DFT results

amorphous InGaZnO₄ with a low mass density of 5.53 g cm⁻³, Zn atom (bonded to 4 O; 2.76 Å from the defect) at interstitial H (charge -1; as a hydroxyl; nearest metals Ga at 2.6 Å, Ga at 2.7 Å, Zn at 2.8 Å, In at 2.9 Å and In at 3.0 Å) | r2SCAN (remark: such values missed their lab check; a learned potential made the glass; metals trap two of the electrons, and in HSE06 such forms are almost never as stable as charge +1; includes a lasting rearrangement of the glass) | ⁶⁷Zn NQCC (C_Q): -24.8 MHz | electric field gradient asymmetry parameter: 0.51